Simulation summary

L12 TaIr3 (pressurized to 2 GPa) was studied in DFT-LDA, where its lowest Γ-point phonon frequency excluding acoustic modes (imaginary reported as negative) equals 133.1 1/cm.